Relaxed structures from a DFT study of Al on Y's site next to Al on Y's site in Y2O3 (Ia-3)

They can include metastable forms and reference structures, such as a clean host or a free molecule. Learned potentials proposed many of the starting structures, and made any amorphous part.

A periodic cell (Al2O96Y62), relaxed in r2SCAN:
160
Lattice="0 -10.6089 -10.6089 10.6089 0 10.6089 -10.6089 -10.6089 0" pbc="T T T"
O -1.498 -11.894 -9.451
O -4.109 -14.279 -9.345
O -6.56 -17.011 -8.992
Y -7.9 -18.578 -8.003
Y -4.942 -15.883 -7.966
Y -2.622 -13.259 -7.956
Y -0.276 -10.644 -7.932
O -6.571 -14.736 -6.908
O -4.02 -11.773 -6.923
O 1.323 -9.424 -6.946
O -6.223 -20.008 -6.825
O -4.176 -17.512 -6.586
O -1.153 -12.214 -6.571
O -8.978 -17.177 -6.471
O -3.676 -14.628 -6.465
O -1.569 -9.351 -6.473
Y 0.026 -7.949 -5.66
Y -5.301 -13.257 -5.645
Y 2.671 -10.396 -5.45
Y -2.665 -16.263 -5.287
Y -7.949 -15.56 -5.301
Y -2.649 -10.947 -5.306
Y -5.291 -18.634 -5.018
Y -0.002 -13.248 -4.946
O -6.894 -17.223 -4.191
O -3.697 -19.945 -4.142
O -1.609 -14.646 -4.142
O 1.595 -11.876 -4.127
O -3.696 -9.329 -4.148
O 1.17 -9.016 -4.066
O -1.164 -6.901 -4.05
O -1.172 -17.526 -4.016
O -6.456 -14.308 -4.013
O -4.148 -12.208 -4.031
O 4.026 -9.499 -3.809
O -4.052 -17.111 -3.705
O 1.268 -14.762 -3.715
O -9.33 -14.737 -3.694
O -1.278 -11.766 -3.699
Y -2.659 -13.265 -2.65
Y 2.645 -13.256 -2.664
Y 0.35 -10.597 -2.667
Y 5.635 -10.623 -2.673
Y 2.657 -7.974 -2.696
Y -2.647 -7.947 -2.663
Y -0.334 -5.296 -2.662
Y -2.657 -18.577 -2.635
Y -5.643 -15.916 -2.641
Y -0.345 -15.924 -2.643
Y -7.942 -13.249 -2.609
Y -4.962 -10.606 -2.643
O -1.275 -20.067 -1.591
O 1.278 -17.082 -1.601
O -4.035 -14.742 -1.598
O -6.572 -11.757 -1.557
O 4.024 -11.763 -1.613
O -1.283 -9.447 -1.599
O 1.291 -6.453 -1.608
O -1.163 -14.314 -1.268
O 1.151 -12.221 -1.274
O -4.144 -8.992 -1.263
O 6.46 -9.025 -1.274
O 4.141 -6.912 -1.276
O -1.125 -3.682 -1.268
O 3.696 -14.626 -1.181
O -9.401 -12.223 -1.181
O -3.673 -11.876 -1.174
O 6.916 -11.89 -1.174
O 1.615 -9.331 -1.174
O -1.598 -6.572 -1.172
O -1.607 -17.197 -1.144
O -6.901 -14.611 -1.109
Y 5.307 -13.261 -0.353
Y 0.001 -7.95 -0.353
Y 0.023 -18.585 -0.327
Y -5.281 -13.178 -0.27
Y 2.655 -16.248 -0.003
Y -2.664 -15.578 0.005
Y 2.64 -10.962 -0.003
Y -2.69 -10.253 0.008
Y 7.98 -10.288 0.006
Y 2.682 -5.624 0.04
Y -2.625 -4.945 -0.011
Y -7.843 -10.956 0.166
Y 5.301 -7.979 0.342
Y -5.327 -7.927 0.331
Y -0.021 -13.254 0.351
Y 0.109 -2.687 0.418
O -7.052 -9.108 0.97
O 1.593 -14.63 1.154
O -1.646 -11.872 1.164
O 3.685 -9.354 1.166
O -3.673 -6.57 1.163
O 6.894 -6.587 1.16
O 1.176 -17.516 1.29
O -4.169 -14.329 1.274
O 4.138 -12.227 1.271
O -5.981 -11.693 1.32
O -1.198 -8.993 1.277
O 9.477 -9.029 1.293
O 1.148 -6.888 1.273
O 1.803 -3.972 1.403
O -1.307 -14.728 1.632
O 1.251 -11.761 1.616
O 6.587 -9.468 1.608
O 4.021 -6.516 1.606
O -1.224 -4.16 1.609
O -4.135 -9.474 1.696
O 1.459 -1.395 1.851
Y -2.723 -13.241 2.625
Al -5.33 -10.547 2.575
Y 7.963 -7.964 2.65
Y 5.581 -5.295 2.634
Y 0.346 -15.909 2.656
Y 2.646 -13.257 2.654
Y -0.381 -10.61 2.658
Y 4.956 -10.617 2.653
Y 2.636 -7.98 2.655
Y -2.675 -7.948 2.668
Y 0.362 -5.323 2.682
Al 2.385 -2.795 2.896
O 3.848 -4.085 3.515
O -4.226 -11.619 3.601
O 1.25 -9.463 3.709
O -1.288 -6.47 3.718
O 9.326 -6.456 3.687
O 1.154 -14.288 4.033
O -1.247 -12.225 4.026
O 4.131 -9.004 4.031
O 6.445 -6.897 4.018
O 1.164 -3.634 4.004
O 3.249 -1.607 4.041
O 6.801 -3.983 4.13
O 3.693 -11.881 4.151
O -1.635 -9.339 4.152
O 1.589 -6.588 4.16
Y 5.129 -2.59 4.808
Y -0.016 -7.975 4.986
Y -2.714 -10.96 5.292
Y 2.643 -10.267 5.322
Y 7.932 -5.622 5.281
Y 2.647 -4.95 5.287
Y 5.298 -7.953 5.645
Y -0.009 -13.244 5.651
O 3.688 -6.575 6.449
O 8.998 -4.021 6.445
O 1.607 -11.883 6.499
O 4.127 -3.686 6.512
O 6.406 -1.612 6.515
O 1.156 -9.009 6.604
O -1.296 -11.753 6.905
O 4.033 -9.453 6.916
O 6.579 -6.455 6.896
Y 4.958 -5.285 7.923
Y 7.948 -2.651 7.933
Y 0.364 -10.629 8.014
Y 2.659 -7.979 7.99
O 6.585 -4.145 8.992
O 4.16 -6.872 9.314
O 1.603 -9.373 9.472

A periodic cell (Al2O96Y62, charge -1, net moment 1 μB), relaxed in r2SCAN:
160
Lattice="0 -10.6089 -10.6089 10.6089 0 10.6089 -10.6089 -10.6089 0" pbc="T T T"
O -1.518 -11.898 -9.455
O -4.115 -14.275 -9.341
O -6.563 -17.007 -8.987
Y -7.905 -18.582 -8.002
Y -4.941 -15.879 -7.964
Y -2.609 -13.251 -7.97
Y -0.276 -10.666 -7.956
O 1.322 -9.429 -6.957
O -6.571 -14.733 -6.911
O -4.023 -11.771 -6.918
O -6.222 -20.009 -6.836
O -4.171 -17.514 -6.591
O -1.152 -12.215 -6.569
O -8.98 -17.183 -6.477
O -3.679 -14.628 -6.46
O -1.571 -9.352 -6.475
Y 0.023 -7.95 -5.65
Y -5.307 -13.26 -5.635
Y 2.667 -10.405 -5.459
Y -2.662 -16.263 -5.292
Y -7.948 -15.566 -5.302
Y -2.649 -10.945 -5.308
Y -5.288 -18.638 -5.028
Y -0.004 -13.253 -4.942
O -6.885 -17.237 -4.208
O -3.692 -19.942 -4.143
O -1.611 -14.648 -4.141
O 1.596 -11.886 -4.129
O -3.695 -9.327 -4.143
O 1.175 -9.046 -4.083
O -1.168 -17.528 -4.017
O -6.467 -14.321 -4.006
O -4.149 -12.209 -4.027
O -1.152 -6.896 -4.037
O 4.034 -9.521 -3.837
O -4.045 -17.112 -3.714
O 1.265 -14.764 -3.704
O -9.337 -14.745 -3.747
O -1.279 -11.768 -3.699
Y 2.642 -13.26 -2.661
Y 0.352 -10.604 -2.67
Y 5.63 -10.619 -2.675
Y 2.666 -7.998 -2.705
Y -2.631 -7.929 -2.665
Y -2.661 -18.578 -2.634
Y -5.633 -15.918 -2.642
Y -0.348 -15.924 -2.641
Y -2.657 -13.265 -2.649
Y -4.972 -10.611 -2.639
Y -0.283 -5.232 -2.569
Y -8.001 -13.31 -2.542
O 1.287 -6.577 -1.679
O -1.282 -20.062 -1.591
O 1.276 -17.077 -1.601
O -4.01 -14.749 -1.605
O 4.016 -11.763 -1.613
O -1.282 -9.448 -1.604
O -6.582 -11.767 -1.547
O -1.158 -14.313 -1.266
O 1.147 -12.232 -1.272
O -4.145 -8.991 -1.262
O 6.45 -9.015 -1.279
O 4.132 -6.913 -1.294
O -1.247 -3.612 -1.268
O 3.684 -14.627 -1.173
O -9.414 -12.147 -1.168
O -3.668 -11.874 -1.178
O 6.891 -11.88 -1.179
O 1.618 -9.366 -1.179
O -1.596 -6.558 -1.155
O -1.608 -17.195 -1.145
O -6.819 -14.62 -1.102
Y 5.3 -13.259 -0.353
Y 0.01 -7.957 -0.368
Y 0.018 -18.584 -0.328
Y -5.274 -13.177 -0.267
Y 2.652 -16.251 0
Y -2.664 -15.579 0.008
Y 2.637 -10.968 0
Y -2.69 -10.25 0.004
Y 7.977 -10.297 0.008
Y 2.605 -5.569 -0.024
Y -2.632 -4.927 -0.011
Y -7.85 -10.949 0.165
Y 5.282 -7.959 0.336
Y -5.326 -7.925 0.332
Y -0.022 -13.256 0.354
Y 0.175 -2.767 0.361
O -7.055 -9.098 0.963
O 1.594 -14.632 1.153
O -1.647 -11.873 1.16
O 3.681 -9.353 1.165
O -3.68 -6.567 1.165
O 6.895 -6.588 1.158
O 1.173 -17.516 1.288
O -4.164 -14.329 1.279
O 4.137 -12.226 1.275
O -5.977 -11.684 1.318
O -1.199 -8.999 1.274
O 9.475 -9.029 1.289
O 1.142 -6.89 1.262
O 1.878 -3.959 1.491
O -1.304 -14.73 1.633
O 1.249 -11.764 1.617
O 6.581 -9.464 1.606
O 4.011 -6.502 1.6
O -1.217 -4.164 1.616
O -4.131 -9.471 1.697
O 1.459 -1.395 1.849
Y -2.723 -13.245 2.629
Al -5.324 -10.549 2.572
Y 2.643 -7.961 2.641
Y 5.574 -5.3 2.637
Y 0.345 -15.912 2.658
Y 2.645 -13.259 2.656
Y -0.381 -10.608 2.657
Y 4.955 -10.613 2.655
Y 7.961 -7.966 2.651
Y -2.668 -7.941 2.659
Y 0.374 -5.317 2.677
Al 2.378 -2.792 2.905
O -4.223 -11.622 3.595
O 3.88 -4.112 3.577
O 1.252 -9.464 3.708
O -1.282 -6.469 3.716
O 9.328 -6.457 3.689
O 1.151 -14.286 4.019
O -1.246 -12.22 4.021
O 4.131 -9.004 4.033
O 6.452 -6.899 4.024
O 1.167 -3.633 4.03
O 3.258 -1.616 4.038
O -1.636 -9.336 4.147
O 6.82 -3.981 4.137
O 3.69 -11.882 4.152
O 1.591 -6.588 4.159
Y 5.134 -2.6 4.815
Y -0.012 -7.974 4.98
Y -2.716 -10.956 5.289
Y 2.64 -10.275 5.328
Y 7.954 -5.621 5.301
Y 2.65 -4.953 5.294
Y -0.011 -13.245 5.649
Y 5.302 -7.953 5.646
O 1.596 -11.89 6.512
O 3.689 -6.579 6.453
O 9.002 -4.014 6.458
O 4.126 -3.684 6.529
O 6.387 -1.596 6.503
O 1.159 -9.003 6.599
O -1.308 -11.744 6.897
O 4.031 -9.453 6.917
O 6.579 -6.453 6.901
Y 4.952 -5.286 7.928
Y 7.924 -2.649 7.925
Y 0.358 -10.623 8.011
Y 2.656 -7.978 7.99
O 6.551 -4.142 8.993
O 4.156 -6.872 9.318
O 1.602 -9.349 9.468
